First-principles data

Au2PTe3I2 (space group Pm) (under -1% of biaxial strain in the (001) plane (on the ordered crystal's own axes)) was studied in DFT-PBE, where its density of states within about 0.4 eV of the Fermi level equals 0.330 states/eV per atom.
Within DFT-PBE, LaIrSi3 (space group I4mm) (remark: doubtful: it includes the strain energy of another functional's geometry) is found to have a formation energy of -0.83 eV per atom.
A (001) slab of rock-salt titanium monocarbide (12.9 Å film) was studied in revPBE, where its density of states within about 0.2 eV of the Fermi level equals 0.142 states/eV per atom.
Within DFT (LDA), a (001) slab of γ-tin(II) fluoride (6.1 Å film) is found to have an electron affinity of 3.13 eV.
Cd4SeS2Te (space group Pm) was studied in DFT-PBE, where its energy of mixing from Cd4S3Te and Cd4Se3Te in the Amm2 structure equals 4.674 meV/atom.
Within PET-OMat-S (machine-learned potential), a (100) slab of KC (space group Immm) (11.7 Å film) is found to have a surface energy of 0.29 J/m².
Within DFT-PBEsol, the (001) surface of Th2S3-type Ti2O3 (space group Pnma) (8.2 Å film) is found to have a work function of 3.77 eV. As measured, Ti2O3 (R-3c) has a work function of 3.9 eV (single crystal, (10-12) face, UHV cleaved).
A (010) slab of TiVO4 (space group Cmmm) (6.4 Å film) was studied in DFT (LDA), where its density of states within about 0.2 eV of the Fermi level equals 0.338 states/eV per atom, its spin polarisation near the Fermi level equals 87.71 % and its largest spin moment on one atom equals 0.677 μB.
Within DFT-PBEsol, a neutral Cu interstitial in Ge3Si5 (space group Amm2) (under +1% of biaxial strain in the (100) plane ({110} on the underlying cubic axes), 32-atom cell) is found to have a calculated gap between filled and empty levels of 0.000 eV.
Zn5S2Se2Te (space group Imm2) was studied in Stillinger-Weber (force field) (remark: without LO-TO splitting), where its highest zone-center phonon frequency equals 443 cm⁻¹.
A (010) slab of Ge2NPO (space group Cc) (12.4 Å film) was studied in DFT-PBEsol, where its calculated band gap equals 1.30 eV.
The neutral O interstitial (O_i) in ZrMoSe4 (space group P-6m2) (24-atom cell) was studied in r2SCAN+rVV10, where its density of states within about 0.4 eV of the Fermi level equals 0.104 states/eV per atom.
Within hybrid DFT (HSE06), In4GaPAs4 (space group I-4m2) is found to have a calculated smallest direct gap of 0.738 eV.
Substitutional In (In_Mo) in body-centered cubic molybdenum (1 in 32) was studied in PET-OMAD-S (machine-learned potential), where its substitution energy equals 1.04 eV.
Within DFT-PBE, Fe6ZnHgC2 (space group Fm-3m) is found to have a net magnetic moment of 0.84 μB per atom.
γ-MoC (space group P-6m2) was studied in DFT (LDA), where its density of states within about 0.4 eV of the Fermi level equals 0.230 states/eV per atom.
A (11-20) slab of PtSeTe (space group P3m1) (5.9 Å film) was studied in DFT (LDA) (remark: doubtful: it includes the strain energy of another functional's geometry), where its surface energy equals 0.97 J/m².
Within PBE0@PBE, a (11-20) slab of Zn2STe (space group R3m) (8.1 Å film) is found to have an ionization potential of 6.40 eV.
A freestanding sheet of WReMoS3Se3 was studied in DFT-PBEsol, where its mean distance to the nearest neighbour equals 2.412 Å, its height between the outermost atoms equals 3.349 Å, its lattice constant a equals 3.188 Å, its lattice constant b equals 16.87 Å, its mean distance from Mo to its 6 nearest neighbours equals 2.443 Å and its mean distance from Re to its 6 nearest neighbours equals 2.476 Å.
Within DFT-PBEsol, TiWRh2 (space group P4/mmm) is found to have a formation energy of -0.43 eV per atom.
A neutral Pt-on-Ge antisite defect (Pt_Ge) in PtGe2 (platinum digermanide) (space group Pnnm) (24-atom cell) was studied in DFT-PBEsol, where its mean outward shift of the defect site's first shell of neighbours equals 0.105 Å and its largest shift of a host atom equals 0.274 Å.
Within DFT-PBEsol, a thin film exposing the (110) face of ScInN2 (about 9 Å thick ({100} on the underlying cubic axes)) is found to have an ionization potential of 3.88 eV.
Within DFT (r2SCAN), VW2N3 (space group Amm2) is found to have a density of states within about 0.4 eV of the Fermi level of 0.486 states/eV per atom.
Within WC, a (111) slab of bcc gold (8.4 Å film) (remark: doubtful: it includes the strain energy of another functional's geometry) is found to have a surface energy of 1.17 J/m². Experiment gives Au (fcc, Fm-3m) a mean surface energy of 1.4 J/m².
A (010) slab of Sn2Sb2Te5 (space group Cm) (12.4 Å film) was studied in HSEsol, where its calculated band gap equals 0.84 eV.
A (010) slab of Al2B3P5 (space group Cm) (6.8 Å film) was studied in HSE06@PBE, where its electron affinity equals 4.40 eV.
A neutral O vacancy (next to 3 Al) in In2ScAlO6 (space group P-6m2) (40-atom cell, from the pure elements) was studied in DFT-PBE (remark: doubtful: it includes the strain energy of another functional's geometry), where its formation energy equals 6.19 eV.
LiAgI2O6 (space group P3) was studied in DFT (r2SCAN), where its mean electron effective mass equals 1.14 electron masses.
Within PET-OMat-S (machine-learned potential), a substitutional P impurity at the Se site (P_Se) (site 1 of 2) in SnPtS2Se2 (space group P3m1) (1 in 8) (remark: doubtful: it includes the strain energy of another functional's geometry) is found to have a substitution energy of 1.42 eV.
Within MACE-MPA-0 (machine-learned potential), α-quartz silicon dioxide is found to have a formation energy of -2.97 eV per atom. Measurements on SiO2 (P3221) find a formation enthalpy of -911 kJ/mol (α-quartz, 298 K).
A (100) slab of SiGe (space group Pnma) (16.3 Å film, hydrogen-capped) was studied in hybrid DFT (HSE06), where its calculated band gap equals 1.15 eV. In the lab, Si0.5Ge0.5 (alloy, amorphous) shows an optical gap of 1.45 eV (film, hydrogenated a-Si,Ge:H, about 50 at.% Ge, glow discharge, Tauc plot).
Cs4SnTe2S2 (space group Cmm2) was studied in DFT-PBEsol, where its density equals 4.170 g/cm³, its mean distance to the nearest neighbour equals 3.038 Å, its lattice constant a equals 9.910 Å, its lattice constant b equals 10.68 Å, its lattice constant c equals 7.297 Å and its mean distance from S to its nearest neighbour equals 2.400 Å.